Calculated properties

Crystal; Case; Functional; Remark; F-Ir ICOHP (avg.), added F attached to 1 Ir [eV]; Average covalent bond order ICOBI between F and Ir for newly added F bonded to 1 Ir
Ir(111) + 1.3 F/nm² (adsorbed on the bare surface); 0.76 nm² cell; r2SCAN+rVV10; from a provisional projection; -3.75; 0.44